Simulation summary

Mg3ZnNi2In3 (space group P-62m) by MACE-MPA-0 (machine-learned potential) -> bulk modulus 64 GPa
V6Mo3ZnW2 (space group Immm) by GGA-PBEsol -> bulk modulus 231 GPa
La2Ir2GeSi (space group P4mm) by GGA-PBEsol -> bulk modulus 77 GPa
ZrTi2AlB (space group P4/mmm) by HSEsol -> bulk modulus 142 GPa
ScBi2InO6 (space group R3) by r²SCAN -> bulk modulus 86 GPa
Li2Ba2PAs (space group P-6m2) by GGA-PBEsol -> bulk modulus 41 GPa
Ca2Ag2SeTeF2 (space group P4mm) by PET-MAD-S 1.6 (machine-learned potential) -> bulk modulus 60 GPa
ordered Zr0.5Ti0.5Si (space group Amm2) by SevenNet-l3i5 (machine-learned potential) -> bulk modulus 133 GPa